First-principles data

Q: What does r2SCAN give for Au2Ag(100) [#63] (thickness t = 10.2 Å)?
A: The mean nearest-neighbour distance is 2.856 Å, the film thickness (nucleus to nucleus) is 8.267 Å and the smallest interatomic separation is 2.831 Å.

Task: estimate the PBEsol result for La3LuO6 [Cm].
Answer: highest zone-center phonon frequency of the computed cell 545.2 cm^-1

Task: estimate the PBEsol result for β-uranium sesquinitride(0001) (thickness t = 11.3 Å).
Answer: average DOS within approximately ±0.2 eV of the Fermi level 1.092 states/eV per atom, near-EF spin polarization 82.70 % and largest on-site spin moment 1.156 μB

Task: estimate the PET-OMat-S (machine-learned potential) result for Ba2SbSnP(010) [#11] (thickness t = 9.2 Å).
Answer: E_surf 0.34 J/m^2

Q: What does LDA give for a neutral native boron interstitial in Mg3BN3 (magnesium boron nitride) [#123] (56-site supercell)?
A: The net spin magnetization integrated over the cell is 0.927 μB and the largest on-site spin moment is 0.133 μB.

Q: What does r²SCAN+SOC give for Hf2Zr2CN(100) [#65] (thickness t = 15.1 Å) (remark: doubtful: it includes the strain energy of another functional's geometry)?
A: The E_surf is 2.19 J/m^2.

Task: estimate the r²SCAN+SOC result for ScPdGa(001) [#62] (thickness t = 3.7 Å).
Answer: average DOS within approximately ±0.2 eV of the Fermi level 1.137 states/eV per atom

Q: What does MACE-MPA-0+D3(BJ) (machine-learned potential) give for MgCdS2 [Cm]?
A: The polycrystalline shear modulus in the Voigt-Reuss-Hill approximation is 16.00 GPa, the VRH-averaged elastic modulus E is 44.02 GPa, the VRH Poisson's ratio is 0.376, the longitudinal wave speed cL in a polycrystal is 4.784 km/s, the transverse elastic wave velocity in the polycrystal is 2.135 km/s and the Debye temperature (elastic) is 249.5 K.

Task: estimate the PBEsol result for gold on the rhodium site in Mg2RhAl3 [#166] (1/4 substitution) (remark: doubtful).
Answer: ΔE_sub 1.20 eV

Task: estimate the r²SCAN+SOC result for a neutral interstitial hydrogen atom in LaCu3Ga4 [#123] (32-atom supercell, elemental reference states) (remark: doubtful: it includes the strain energy of another functional's geometry).
Answer: formation energy -0.26 eV

Task: estimate the PBEsol result for P substituting for Se (next to 3 Cr and 1 In) in InCr4CoSe8 [I-4m2] (1 in 16).
Answer: cell parameter a 7.344 Å, cell parameter along the c axis 10.40 Å, mean dopant-site bond length (CN = 4) 2.399 Å and per-atom volume change ΔV/V0 -1.395 %

Task: estimate the HSE12s result for the neutral iodine vacancy (next to 3 Ge) in a sheet of SrGe2I6 (27-site supercell).
Answer: calculated largest spacing between adjacent energy levels near the Fermi level 1.529 eV, calculated ε(lowest unoccupied) − ε(highest occupied) 0.507 eV, net spin magnetization integrated over the cell 1 μB and largest on-site spin moment 0.133 μB

Task: estimate the PBEsol result for MnCoCdSi [#99].
Answer: average volume per atom 12.9 Å3/atom

Q: What does r2SCAN give for Sn substituting for As (site 1 of 2) in In2Al2PAs3 [Amm2] (1 in 12)?
A: The net spin magnetization integrated over the cell is 0.917 μB and the largest on-site spin moment is 0.138 μB.

Q: What does rev-vdW-DF2 give for Ga8Se3S5 [Cm]?
A: The calculated band gap is 1.18 eV.

Q: What does r²SCAN+D3(BJ) give for Ag substituting for Sb in famatinite Cu3SbS4 [I-42m] (1 in 4)?
A: The ΔE_sub is 1.04 eV.

Q: What does OFR2 give for silver on the indium site in hexagonal gadolinium indate (1/6 substitution) (remark: doubtful: it includes the strain energy of another functional's geometry)?
A: The ΔE_sub is 4.21 eV.

Task: estimate the LDA result for arsenic on the tellurium site (site 3 of 5) in a sheet of In2Ga4Te5Se (1/15 substitution) (remark: doubtful: it includes the strain energy of another functional's geometry).
Answer: ΔE_sub 1.27 eV

Q: What does HSE06 give for CdFeC2O6 [#148] (remark: doubtful)?
A: The calculated largest spacing between adjacent energy levels near the Fermi level is 3.303 eV.

Q: What does HISS give for CsYMnBr6 [#149]?
A: The calculated band gap is 5.39 eV.

Task: estimate the rVV10 result for neutral molybdenum on the tungsten site in W2MoReS8 [#44] (24-site supercell).
Answer: average DOS within approximately ±0.4 eV of the Fermi level 0.266 states/eV per atom

Task: estimate the r²SCAN+SOC result for ZrPdGe(010) [#11] (thickness t = 5.9 Å) (remark: doubtful: it includes the strain energy of another functional's geometry).
Answer: E_surf 2.07 J/m^2

Q: What does HSE06+D3 give for a sheet of SiSe (silicon monoselenide) [#36] (2 monolayers) (remark: doubtful)?
A: The cleavage energy is 0.19 J/m^2.

Task: estimate the r²SCAN+SOC result for the (110) surface of La3Ag2Zn [P4/mmm] (7.9 Å film) (remark: doubtful: it includes the strain energy of another functional's geometry).
Answer: E_surf 0.87 J/m^2

Task: estimate the r2SCAN result for CoCu2Al4(11-20) [#166] (thickness t = 5.5 Å).
Answer: E_surf 1.37 J/m^2

Task: estimate the SevenNet-0 (machine-learned potential) result for SrCu2AsSb(100) [#129] (thickness t = 4.4 Å).
Answer: E_surf 0.47 J/m^2

Q: What does r²SCAN+rVV10 give for BaCuO2 [P3121]?
A: The average DOS within approximately ±0.4 eV of the Fermi level is 0.510 states/eV per atom.

Task: estimate the PBEsol result for the neutral zinc vacancy (site 2 of 3) in Sr2Pd4Zn5 [#69] (33-atom supercell, elemental reference states) (remark: doubtful).
Answer: formation energy 1.38 eV

Task: estimate the r²SCAN+rVV10 result for a neutral I vacancy in K2FeO6I [Fm-3m] (40-atom cell, from the pure elements) (remark: not the ground state).
Answer: formation energy 8.41 eV

Q: What does r²SCAN+D3(BJ) give for the neutral francium vacancy in FrCdCl3 [#221] (40-site supercell)?
A: The calculated largest spacing between adjacent energy levels near the Fermi level is 2.433 eV and the calculated ε(lowest unoccupied) − ε(highest occupied) is 0.000 eV.

Q: What does PBEsol give for Hf7ZrC2N2 [#5]?
A: The average DOS within approximately ±0.4 eV of the Fermi level is 0.477 states/eV per atom and the ΔE_mix vs. I-4m2 Zr4CN and I-4m2 Hf4CN is -2.957 meV/atom.

Task: estimate the r2SCAN result for the (11-20) surface of GdCd2 [P6/mmm] (9.8 Å film).
Answer: E_vac − EF 3.90 eV